Computed values

[PBEsol on HSE06 geometries] 4H-SiC (P63mc), Al on Si's site next to Ge on Si's site, 4H polytype, charge 0, spin 1/2, on the hexagonal site of Si and the hexagonal site of Si, about C1 symmetry, nucleus: Si with 4 C at 1.87 to 1.90 Å, 1.87 Å from the atom with the most spin (remark: probably depends on the cell's size; rough, as it's sensitive to the k-mesh; the isotropic part lacks core polarization): isotropic ²⁹Si hyperfine coupling a = 7.42 MHz, axial ²⁹Si hyperfine coupling b (A∥ = a + 2b) = -1.78 MHz